r2SCAN meta-GGA gives LaFeGe3 in Cmmm a total magnetic moment per atom of 0.00 μB/atom.
r2SCAN+rVV10 gives SnCrSe$_{3}$ in R$\bar{3}$, rhombohedral an elastic constant C$_{15}$ of -5.6 GPa.
r2SCAN meta-GGA gives K3Co(CN)6 in P21/c an occupation n_2p per N atom of 3.7 and a N 2p-band center vs. VBM (occupied states) of -1.94 eV.
r2SCAN+rVV10 gives Fe$_{2}$RbTe$_{3}$ in Cmcm, orthorhombic an elastic constant C$_{11}$ of 28.4 GPa, an elastic constant C$_{12}$ of 14.8 GPa, an elastic constant C$_{13}$ of 15.7 GPa, an elastic constant C$_{22}$ of 27.5 GPa, an elastic constant C$_{23}$ of 9.6 GPa and an elastic constant C$_{33}$ of 44.4 GPa.
r2SCAN meta-GGA predicts that Ni5PdAl6 in Cmmm has an average QTAIM atomic volume of Ni of 17.6 Å^3, an average QTAIM atomic volume of Pd of 22.0 Å^3 and an average QTAIM atomic volume of Al of 6.0 Å^3.
r2SCAN+rVV10 gives C$_{8}$H$_{18}$BrNO$_{2}$SZn in P$\bar{1}$, triclinic an average Br Bader charge of -0.66 e.
r2SCAN+rVV10 predicts that H$_{3}$O$_{5}$Re in P$\bar{1}$, triclinic has a m$_{e}$* (DOS) of 6.0 m_e, an effective density of states in the conduction band at 300 K of 3.7e+20 cm⁻³, an energy separation between the two lowest conduction bands of 0.04 eV, a m$_{h}$* of 6.4 m_e, a hole DOS mass m$_{dh}$ of 9.0 m_e and a N$_{v}$ at 300 K of 6.7e+20 cm⁻³.
HSE06 hybrid DFT predicts that Ag2Fe(BO3)2 in P-1 has a calculated minimum direct band gap of 0.74 eV.
r2SCAN meta-GGA predicts that LaNi2Zn5 in Immm has an average QTAIM atomic volume of La of 22.0 Å^3, an average QTAIM atomic volume of Ni of 15.2 Å^3 and an average QTAIM atomic volume of Zn of 15.5 Å^3.
HSE06 hybrid DFT predicts that CdAg$_{2}$TlCl$_{8}$ in P2/m, monoclinic has a largest absolute integrated magnetization in any Ag atomic sphere of 0.21 μ_B and a largest absolute integrated magnetization in any Cl atomic sphere of 0.13 μ_B.
r2SCAN meta-GGA predicts that HfMnIr2 in Pmmm has a heat of formation of -0.79 eV atom⁻¹.
HSE06 hybrid DFT gives Li$_{2}$NaAsBr$_{6}$ in R3, rhombohedral a calculated minimum direct band gap of 3.91 eV, a calculated energy gap including spin-orbit interaction of 3.74 eV and a calculated minimum direct band gap with spin-orbit coupling of 3.74 eV.
r2SCAN meta-GGA gives CaYCo4P4 in P4/mmm a V$_{zz}$ at the Ca nucleus of -0.87 ×10²¹ V/m², an electric field gradient asymmetry η at the calcium nucleus of 0.00, a size of the Ca NMR quadrupolar coupling C$_{Q}$ of 0.859 MHz, a highest nuclear quadrupole resonance frequency of calcium of 0.184 MHz, a V$_{zz}$ at the Y nucleus of -2.33 ×10²¹ V/m² and an electric field gradient asymmetry η at the yttrium nucleus of 0.00.
r2SCAN meta-GGA gives Ag$_{2}$NaF$_{4}$ in I4$_{1}$/amd, tetragonal a real part of the dielectric function at 633 nm of 2.7 and an imaginary dielectric function ε$_{2}$(633 nm) of 0.26.
r2SCAN meta-GGA predicts that Ir$_{3}$CaSi$_{7}$ in R$\bar{3}$c, rhombohedral has a shear modulus μ of 101 GPa, a modulus of elasticity of 255 GPa, a Poisson's coefficient ν of 0.26, a ρ of 8.10 g/cm³, a bulk modulus B of 178 GPa and an elastic anisotropy index Aᵁ of 0.04.
r2SCAN meta-GGA predicts that Au$_{4}$Sc$_{3}$Y in R$\bar{3}$m, rhombohedral has a L* value of 67, a CIE a* of 16, a color parameter b* of 9 and a chroma C* of 18.
r2SCAN meta-GGA gives Ru$_{3}$HoB$_{2}$ in P6/mmm, hexagonal a NN Ru–B separation of 2.18 angstrom and a nearest-neighbour spacing d(Ho–Ho) of 3.01 angstrom.
r2SCAN+rVV10 shifted to the HSE06 gap predicts that TbPrH$_{2}$I$_{4}$ in P$\bar{6}$m2, hexagonal (remark: 4f levels left out) has an E$_{onset}$ (direct absorption, α = 1/μm) of 3.75 eV, a calculated absorption onset energy minus bandgap of 0.22 eV, an E$_{onset}$ (direct absorption, α = 10/μm) of 4.11 eV, a direct optical absorption coefficient α at λ = 589 nm of 0.00 per μm and a η$_{max}$ of an ideal 0.5 μm thick solar cell (direct transitions only) of 0.3 %.
r2SCAN meta-GGA gives ScGaAl2 in P4/mmm an elastic constant C$_{11}$ of 196 GPa, an elastic constant C$_{12}$ of 48.0 GPa, an elastic constant C$_{13}$ of 38.4 GPa, an elastic constant C$_{33}$ of 186 GPa, an elastic constant C$_{44}$ of 71.9 GPa and an elastic constant C$_{66}$ of 70.8 GPa.
r2SCAN meta-GGA gives Ti2BN in Cmcm a bulk modulus B of 241 GPa.
r2SCAN meta-GGA gives RuTaSc in Cmcm, orthorhombic an average interband contribution to Im(ε) in the 800–2500 nm range of 27.
r2SCAN+U predicts that CaLa7Mn8O24 in Pm has an occupation n_2p per O atom of 4.9 and an E$_{F}$-referenced center of mass of the occupied O 2p partial DOS of -4.08 eV.
r2SCAN meta-GGA gives SmAg2Si2 in I4/mmm a L* value of 73, a CIE a* of 3, a color parameter b* of 0.00 and a chroma C* of 3.
r2SCAN meta-GGA gives TiRb$_{2}$CsF$_{7}$ in P4/mbm, tetragonal an occupation n_5p per Cs atom of 5.9, a Cs 5p-band center vs. VBM (occupied states) of -5.72 eV, an occupation n_4p per Rb atom of 6.0, a Rb 4p-band center vs. VBM (occupied states) of -8.20 eV, an occupation n_3d per Ti atom of 1.8 and a Ti 3d-band center vs. VBM (occupied states) of -4.42 eV.